formula; space group; system; functional; remark; result
Ti4GeBCP; P3m1, trigonal; superlattice with a 1 + 1 repeat; DFT (PBEsol); -; DOS within ~0.4 eV of EF 0.489 states/eV per atom
Sc4InGaS2; P-3m1; 2 + 2 superlattice; SevenNet-l3i5 (machine-learned potential); -; cell volume per atom 20.1 Å^3/atom
VCrW6; Pmmn, orthorhombic; superlattice with a 2 + 2 repeat; SevenNet-0 (machine-learned potential); -; cell volume per atom 15.4 Å^3/atom
PbSnSe2; R3m, rhombohedral; -; r2SCAN meta-GGA; -; calculated electronic band gap 0.69 eV
CoAlGe; P4/nmm, tetragonal; -; DFT (PBEsol); -; "length of lattice vector a 3.882 angstrom; unit cell dimension c 5.512 angstrom; ρ_calc 6.338 g/cc; mean nearest-neighbour distance 2.446 angstrom; mean nearest-neighbour (NN) distance of germanium for a coordination number of 10 2.623 angstrom"
NiPtAl4; Pmmn, orthorhombic; superlattice with a 2 + 2 repeat; DFT (PBEsol); -; cell volume per atom 16.0 Å^3/atom
ordered Sr0.5Ca0.5GeO3; Pmma, orthorhombic; superlattice with a 2 + 2 repeat; HLE17; doubtful; reciprocal of the direction-averaged inverse hole effective mass 1.125 mₑ
HfTaTeSSe2; Pm; 2 + 2 superlattice; HSE06 hybrid DFT; -; calculated electronic band gap 0.00 eV
Ti6AlSn; P-3m1, trigonal; superlattice with a 2 + 2 repeat; DFT (PBEsol); -; "DOS within ~0.4 eV of EF 1.091 states/eV per atom; isotropic shear modulus μ (Hill approximation) 30.95 GPa; polycrystalline Young's modulus (Hill) 85.73 GPa; Poisson's ratio (Hill) 0.385; longitudinal acoustic velocity (polycrystalline average) 5.562 km s⁻¹; polycrystalline transverse sound velocity 2.404 km s⁻¹"
Zr2Pd4ZnGa; P-6m2, hexagonal; superlattice with a 2 + 2 repeat; DFT (PBEsol); -; cell volume per atom 16.7 Å^3/atom
ordered W0.5Mo0.5Ru; P4/mmm, tetragonal; -; DFT-LDA; -; DOS within ~0.4 eV of EF 0.984 states/eV per atom
Sc4IrNi2Zn; R-3m, rhombohedral; -; DFT (PBEsol); -; formation enthalpy -0.61 eV atom⁻¹